AlN (wurtzite), Ca content 4.17% and Si content 4.17% of cation sites, stress-free, one quasi-random Al44Ca2Si2N48 cell by r2SCAN+rVV10 => ρ 3.271 g/cm^3, effective polar phonon wavenumber perpendicular to c 662 cm⁻¹, effective polar phonon frequency (∥ c) 604 cm⁻¹
InGaZnO₄ in the amorphous phase, O atom (bonded to 1 In, 1 Ga and 2 Zn; 3.27 Å from the defect) at an O vacancy holding one H (charge -1; as H on metal; the missing O was bonded to 2 Ga and 2 Zn; nearest metals Zn at 2.0 Å, Ga at 2.0 Å, Zn at 2.0 Å, Ga at 2.4 Å and Zn at 3.3 Å) by r2SCAN (remark: not checked against measurements; a learned potential made the glass; metals trap two of the electrons, and in HSE06 such forms are almost never as stable as charge +1; without the cell's charged background, about 0.2 eV higher per unit of positive charge; with the core hole its sign may differ) => O 1s binding energy shift in the initial-state approximation, relative to the O mean in the pristine film 0.33 eV, initial-state O 1s core-level binding energy shift relative to the same atom in the defect-free structure -0.25 eV
RP-phase Sr₂TiO₄ with 1 Ca_Sr per 4 f.u., stress-free, space group Cm, the ideal Ruddlesden-Popper cell's axes a ≤ b by r2SCAN+rVV10 (remark: not checked against measurements; includes local shifts around the defects) => mean polar off-centring of titanium along the a axis 0.000 Å, average Ti polar off-centering along b 0.022 Å, avg. Ti polar shift ∥ c 0.006 Å
Sc,F-codoped polar orthorhombic HfO₂ (Pca2₁) with Sc on 12.5% of cation sites and F on 6.25% of anion sites, stress-free, one quasi-random Hf28Sc4O60F4 cell, uniform polarization reversal through the tetragonal structure by r2SCAN+rVV10 (remark: the tetragonal structure is distorted) => mean anion shift relative to the cation sublattice 0.564 Å, Z* of an anion averaged over its travel -1.81 e
amorphous SiO₂ with an OH coverage of 4.1 nm⁻², etch step (*O)3Si(OH) + HBr(g) → (*O)3SiBr + H2O(g) (HBr replacing OH), at a site where one Si atom starts bonded to O at 1.59, O at 1.61, O at 1.64, O at 1.65 Å, 1.45 nm² cell by transition-state theory on ωB97M-V//r2SCAN+rVV10 with a CCSD(T) cluster correction (remark: r2SCAN+rVV10 missed its lab check on barriers; a lower path may exist; one patch of a glass that a learned potential made; one site of one small amorphous model; the surface is metastable, as it has a lower form) => log10 r (r in s⁻¹ per free site) from the gas phase at 1 Torr, 25 °C -17.0, log10 r (r in s⁻¹ per free site) from the gas phase at 1 Torr, 250 °C -8.6, log10 r (r in s⁻¹ per free site) from the gas phase at 1 Torr, 600 °C -4.0, log10 k (k in s⁻¹) at 25 °C, starting from the adsorbed state -12.1, log10 k (k in s⁻¹) at 250 °C, starting from the adsorbed state -1.3, log10 k (k in s⁻¹) at 600 °C, starting from the adsorbed state 4.4
surface reaction CCHCH₂CHCCH₂CH₂CHO_ads → CCHCH₂CHCCH₂CH₂CO_ads + H_ads on single-crystal Ir(111) by optB88-vdW//rev-vdW-DF2 (remark: the same calculation in rev-vdW-DF2 missed its lab check) => transition-state energy relative to the adsorbed reactant 0.20 eV
RuAl(110) slab, initially bare, with N surface coverage of 8.0 atoms per square nanometre, 1.00 nm² cell by r2SCAN+rVV10 (remark: from a provisional projection; r2SCAN+rVV10's magnetism here may be an artefact; this coverage is unstable against its neighbours, or a lower structure was missed) => mean N-Ru ICOHP (added N bonded to 1 Al and 2 Ru) -5.29 eV, mean N-Ru bond order ICOBI (added N bonded to 1 Al and 2 Ru) 0.82, mean N-Al ICOHP (added N bonded to 1 Al and 2 Ru) -6.43 eV, mean N-Al bond order ICOBI (added N bonded to 1 Al and 2 Ru) 0.68
neutral Hg atom interacting with a neutral Tl atom in vacuum, lowest electronic state found, head-on collision, by centre-of-mass energy by scalar-relativistic Hartree-Fock (remark: not checked against measurements) => minimum internuclear distance at a collision energy of 300 eV 1.073 Å, minimum internuclear distance at a collision energy of 1000 eV 0.810 Å, minimum internuclear distance at a collision energy of 3000 eV 0.606 Å
Ge(111), with one H on each top Ge atom, etch step (*Ge)GeI3 → *GeI + GeI2(g) (GeI2 leaving), 1.25 nm² cell by rev-vdW-DF2//r2SCAN+rVV10 (remark: r2SCAN+rVV10 missed its lab check on barriers) => activation barrier 0.72 eV, reverse barrier height measured from the adsorbed product state 0.56 eV, overall E_a (max. rise from any state to a later one, incl. desorption) 0.80 eV
pre-reactive complex in the gas-phase reaction of SiCl₃(CH₂CH₂CH₃) with Si(NH₂)₃ to give SiCl₂(CH₂CH₂CH₃) and SiCl(NH₂)₃, doublet; second reactant: a molecular model of a K centre, which is a threefold Si with an unpaired electron; surface modeled: silicon nitride by ωB97X-D3(BJ) => entropy relative to the separated reactants at 298 K and 1 bar -161.4 J/(mol K), Hirshfeld partial charge summed over the first reactant's atoms -0.01 e, N_α − N_β on the first reactant fragment 0.01
amorphous TiO₂ with 4.1 OH/nm², reaction O-H* + Ru(tmm)(CO)3 → O-Ru(CO)3(tmm·H)* (Ru(tmm)(CO)3 = tricarbonyl(trimethylenemethane)ruthenium) at a full inhibitor layer of trimethoxy(propyl)silane (bound by Si(nPr)(OMe)3 + H* → SiC5H13O2* + CH4O; 2.0 per nm²), 1.46 nm² cell, gas at 10 Pa by transition-state theory on optB88-vdW//r2SCAN+rVV10 (remark: not checked against measurements; one patch of a glass that a learned potential made; the product can fall back, so it assumes a further step that takes 1 s; with estimated vibrations) => log10(net TOF / s⁻¹) at 150 °C, without competing reactions -14.7, log10(net TOF / s⁻¹) at 250 °C, without competing reactions -12.1, log10(net TOF / s⁻¹) at 350 °C, without competing reactions -11.2
Si(001) 2×1 surface, H-terminated away from the reaction site, with one Ga atom in the nearest top-layer site of the same kind not bonded to the reaction site, reaction SiH2Cl2(g) → SiH2Cl* + Cl* (dissociative adsorption) at the two atoms of one dimer (bare Si and bare Si), no H on Ga, 2.36 nm² cell by rev-vdW-DF2//r2SCAN+rVV10 (remark: not checked against measurements) => binding energy before reaction (negative if bound) -0.48 eV, ΔE_rxn from the separated reactants to the product -2.27 eV
a-ZrO₂/a-Al₂O₃ interface with a nearby oxygen vacancy, 0.5 Å into the amorphous Al2O3 from interface 2, at a site bonded to 2 Al + 1 Zr, Fermi level at the VBM of amorphous ZrO2, against O2 molecules by HSE06 (remark: one site in one model; not checked against measurements) => ΔE_f, charge state +1 2.36 eV, ΔE_f, charge state 0 5.48 eV
niobium arsenide [No. 109] by PBEsol on rescaled r2SCAN geometries (remark: not checked against measurements) => bulk ballistic conductance per unit area along [110] at 300 K 0.0615 ×10¹⁵ S/m²
substitutional nitrogen impurity (N_O) in amorphous In-Ga-Zn-O of composition In:Ga:Zn = 2:2:1, at an O site originally bonded to Ga at 1.89 Å, In at 2.08 Å, In at 2.09 Å by HSE06 (remark: a learned potential made the glass; not checked against measurements, and a related check on crystals missed; the RPA puts such levels lower in energy; one site in one model) => E_c − ε(+/−) 0.58 eV
Ru(0001) with adsorbed SiF(CH₃)₃ by rev-vdW-DF2 => C–Si bond length in the adsorbate 1.86 Å, Si–F bond length in the adsorbate 1.66 Å